Computed values

According to HISS, a vacant O site with 2 of the surrounding O atoms replaced by 2 N near the SiO2/InGaZnO4 interface (both amorphous, model 2) (0.5 Å into the amorphous InGaZnO4 from interface 1) (remark: one site in one model; the same calculation in HSE06 missed its lab check) has a Fermi level above the amorphous InGaZnO4 VBM at which charge states +3 and +1 have equal formation energy of 1.44 eV and a Fermi level above the amorphous InGaZnO4 VBM at which charge states +1 and 0 have equal formation energy of 2.41 eV.

According to r2SCAN, a near-interface O vacancy with 2 N substituted for 2 O beside it, for amorphous Al2O3 on amorphous InGaZnO4 (1.5 Å into the amorphous InGaZnO4 from interface 1) (remark: one site in one model; a metastable level in HSE06; the glass itself may hold the carrier; the same calculation in HSE06 missed its lab check) has a Fermi level above the amorphous InGaZnO4 VBM at which charge states +1 and 0 have equal formation energy of 0.77 eV.